Simulation summary

| formula | space group | case | method | remark | result |
|---|---|---|---|---|---|
| Ti4Ni4In2BiSb | I-4 | -1.5% biaxial strain in the (001) plane, other dimensions held | r2SCAN+SOC | - | strain energy Es 7.907 meV per atom; mean in-plane normal stress in the tension-positive convention -5.024 GPa |
| Ti₄Si₃GeTe₄ | I4̄2m | - | AM05 | doubtful: the average over energy may be far from the value at the Fermi level itself, and can even change the other way | density of states N(E) averaged over approximately EF ± 0.4 eV 0.332 states/eV per atom |
| Cd₃ZnSTe₃ | R3m | - | HSE06 hybrid DFT | - | theoretical bandgap 1.15 eV |
| RbIrSe₂ | R3̄m | - | r2SCAN meta-GGA | - | effective mass of electrons 0.32 m0 |
| Rb₂TaNbO₆ | Amm2 | - | MACE-MPA-0+D3(BJ) (machine-learned potential) | - | isotropic shear modulus μ (Hill approximation) 54.01 GPa; Hill Young's modulus EH 138.6 GPa; Poisson's ratio (Hill) 0.283; longitudinal acoustic velocity (polycrystalline average) 5.221 km/s; isotropic aggregate VS 2.870 km/s; Debye temperature from elastic wave velocities 398.1 K |
| ZnSc2In | Cmcm | - | r2SCAN meta-GGA | doubtful: the cells may differ in a second way, such as a distortion that only some of them made, so their differences needn't come from the stated change | density of states N(E) averaged over approximately EF ± 0.2 eV 0.704 states/eV per atom |
| IrPt | Pmma | in the unit cell of CoPt | HSE06 hybrid DFT | - | lowest zone-center optical phonon frequency (negative if imaginary) 80.29 cm-1 |
| Mg₃HgS₂SeTe | Cm | - | HSE06 hybrid DFT | - | effective mass of electrons 0.19 m0 |
| LaWN3 | Pmc21 | on the lattice of YWN3 | DFT (PBEsol) | without LO-TO splitting | highest optical phonon frequency at Γ 960 cm-1 |
| base-centered orthorhombic (BCO) NiTi | - | -1.5% (001) biaxial strain | WC | - | density of states N(E) averaged over approximately EF ± 0.2 eV 0.708 states/eV per atom; ⟨vF⟩ 2.076 10⁵ m/s |
| VTa₄NbC₆ | P3̄m1 | - | HISS | - | atomic volume 10.5 Å³/atom |
| Ga₅N₂As₂Sb | R3m | - | HSE12s | - | atomic volume 18.9 Å³/atom |